First-principles data

tetragonal Fe4Al2GeSi in No. 123 was studied in DFT-r2SCAN, where its calculated band gap equals 0.00 eV.
Within r2SCAN+rVV10, monoclinic Ca2SnS4 in No. 12 is found to have a formation energy of -1.37 eV/atom.
Within r2SCANh, rhombohedral Cs6MgTl6Sn6 in No. 148 is found to have a calculated band gap of 1.40 eV.
monoclinic C6O3N6 in No. 4 was studied in HSE06+D3, where its formation energy equals 0.34 eV/atom.
monoclinic Ti3WN6 in No. 12 was studied in DFT-r2SCAN, where its net magnetic moment equals 0.00 μB/atom.
Within r2SCAN+U, Ti2RuO6 in Pmn21 is found to have a bulk modulus of 242 GPa.
Within DFT-r2SCAN, the L11 PtCu(01-15) surface is found to have a work function of 5.00 eV.
the β-KSiH3(210) surface was studied in DFT-r2SCAN, where its surface energy equals 0.18 J/m2.
Within DFT-r2SCAN, the (11-3) surface of Ca2ScOsO6 in P21/c is found to have a surface energy of 1.55 J/m2.
LaCuO3 in Pm-3m was studied in r2SCAN+U, where its bulk modulus equals 192 GPa.
Within DFT-r2SCAN, orthorhombic MgMo2B2 in No. 65 is found to have a formation energy of -0.27 eV/atom.
cubic HfO2 in No. 225 was studied in DFT-HSE06, where its calculated least direct gap equals 5.41 eV. Experimentally, HfO2 (phase not stated) has a smallest direct gap of 5.9 eV.
rhombohedral AlTe in No. 160 was studied in DFT-r2SCAN, where its bulk modulus equals 17 GPa.
Within DFT-r2SCAN, the (01-13) surface of Cr2TiCN2 in P-3m1 (remark: may be polar) is found to have a surface energy of 1.86 J/m2.
Within DFT-r2SCAN, the monoclinic KFeO2(130) surface in No. 9 is found to have a surface energy of 0.61 J/m2.
Within DFT-r2SCAN, Fe11CuAl22 in P4/mmm is found to have a shear modulus of 114 GPa and a Young's modulus of 264 GPa.
alpha-Sr2CrO4 was studied in DFT-r2SCAN, where its largest atomic moment equals 1.59 μB, its magnetisation equals 0.00 T, its size of the spin polarisation at Fermi level equals 0.00 % and its lead of parallel spins over the best other order equals -15 meV per magnetic atom.
Within r2SCAN+rVV10, ScTaS4 in P21/c (no spin) is found to have a formation energy of -1.47 eV/atom.
Within DFT-r2SCAN, tetragonal CoNiIr2 in No. 119 is found to have a shear modulus of 148 GPa and a Young's modulus of 379 GPa.
Within DFT-r2SCAN, tetragonal NbV5Zn2 in No. 115 is found to have a shear modulus of 53 GPa and a Young's modulus of 141 GPa.
BiRh3S6 in R-3 was studied in r2SCAN+rVV10, where its density equals 5.68 g/cm³, its energy above competing phases equals 85 meV/atom and its cohesive energy equals 4.36 eV/atom.
Within r2SCAN+rVV10, monoclinic BiCuTiO4 in No. 9 is found to have a density of 7.20 g/cm³, an energy above competing phases of 38 meV/atom and a cohesive energy of 5.32 eV/atom.
Within r2SCAN+DMFT at 600 K with J = 0.6 eV and a fixed double counting, tetragonal YFe4Al8 in No. 139 (j: 0.6, double counting: fixed, bands: r2scan, kelvin: 600) is found to have a magnetic ions' share of the states at the poorer edge of the gap by DMFT, taken as 0 if there is no gap or a wide band sets it of 0.00 %.
orthorhombic SrCdGa4O8 in No. 44 was studied in G0W0@r2SCAN, where its least direct gap by G0W0 from r2SCAN equals 4.75 eV and its excess of the least direct gap over the band gap by G0W0 from r2SCAN equals 0.08 eV.
Within DFT-r2SCAN, monoclinic Sr4CoN3 in No. 12 (remark: the magnetic order is undecided) is found to have a largest atomic moment of 2.06 μB, a magnetisation of 0.00 T, a size of the spin polarisation at Fermi level of 0.00 % and a lead of parallel spins over the best other order of -11 meV per magnetic atom.
Within r2SCAN+U, triclinic MgPdV2O6 in No. 2 is found to have a net magnetic moment of 0.00 μB/atom.
Within DFT-r2SCAN, the tetragonal Na2BeSiO4(301) surface in No. 82 is found to have a surface energy of 0.93 J/m2.
orthorhombic MgB2C6 in No. 22 was studied in DFT-r2SCAN, where its net magnetic moment equals 0.00 μB/atom.
Within DFT-r2SCAN, hexagonal FeOs in No. 187 is found to have a volume of 13.0 Å³/atom.
cubic SnPo in No. 225 was studied in r2SCAN+rVV10, where its formation energy equals -0.14 eV/atom.
tetragonal HfNbMoAu in No. 129 was studied in DFT-r2SCAN, where its volume equals 18.0 Å³/atom.
Within DFT-r2SCAN, rhombohedral Mg2PtTe in No. 166 is found to have a bulk modulus of 64 GPa.